With PET-MAD-S 1.6 (machine-learned potential), we obtain for the (100) surface of orthorhombic Sr2PdO3 in Immm, No. 71 (5.4 Å film) a γ_surf of 1.66 J m-2.
Calculations on HfTiC2 in P4/mmm with PBEsol yield a c13 of 105.6 GPa, a c33 of 539.2 GPa, a c44 of 167.3 GPa, a ν (Hill average) of 0.204, a polycrystalline P-wave velocity of 7.296 km s⁻¹ and a polycrystalline transverse sound velocity of 4.447 km s⁻¹.
With PBE, we obtain for V_N[0] (site 2 of 3) in monoclinic AlB4N3P2 in Cm, No. 8 (30-atom cell, from the pure elements) (remark: doubtful: it includes the strain energy of another functional's geometry) a formation energy of 3.74 eV.
Calculations on S substituting for P (site 1 of 3) in Al2PAs in Pm (16.7% S) with SCAN yield a computed largest spacing between adjacent energy levels near the Fermi level of 1.471 eV and a computed HOMO-LUMO gap of 0.000 eV.
Calculations on tetragonal Mg2Mn2N in P4/mmm, No. 123 with PBE (remark: not the ground state) yield a DOS within ~0.4 eV of E_F of 0.682 states/eV per atom, a spin polarization P close to the Fermi level of -24.75 % and a maximum local spin moment of 3.617 μB.
Calculations on a neutral Si vacancy (next to 9 Ba) in Ba5Si3 in P4/ncc (32-atom cell) with r2SCAN yield a DOS within ~0.4 eV of E_F of 0.563 states/eV per atom.
Calculations on the (11-20) surface of rhombohedral KYS2 in R-3m, No. 166 (6.1 Å film) with PET-OMAD-S (machine-learned potential) yield a γ_surf of 0.82 J m-2.
With r2SCAN, we obtain for the (010) surface of orthorhombic CoNiB2 in Amm2, No. 38 (5.7 Å film) a workfunction of 4.96 eV.
With PBEsol, we obtain for NdAlO3 in R-3c a maximum local spin moment of 2.833 μB.
Calculations on trigonal HfTiSSe3 in P3m1, No. 156 with PBE+D3(BJ) yield a lattice constant a of 3.577 Å and a length of lattice vector c of 11.79 Å.
Calculations on monoclinic Ni3Te2 in P2_1/m, No. 11 with PBEsol yield a shortest nearest-neighbor distance of 2.482 Å.
Calculations on the (100) surface of monoclinic Ta5NbC6 in C2/m, No. 12 (9.4 Å film) with r2SCAN yield a computed energy gap of 0.00 eV.
With PBEsol+D3, we obtain for triclinic Se2S7 in P1, No. 1 (remark: doubtful) a m_h* (harmonic average over directions) of 0.563 m_0.
Calculations on a neutral Co vacancy in layered LiCoO2 in R-3m (28-atom cell) with r2SCAN yield a M_tot per cell of 3 μB and a maximum local spin moment of 0.326 μB.
With r2SCAN+D3(BJ), we obtain for an isolated sheet of monoclinic W3MoS7Te in Cm, No. 8 (2 layers) a cleavage energy of 0.46 J m-2.
With r2SCAN, we obtain for cubic CsRb3Cl4 in Im-3m, No. 229 (remark: doubtful: it includes the strain energy of another functional's geometry) a RbCl–CsCl mixing energy (Pm-3m endmembers as reference) of 9.978 meV per atom.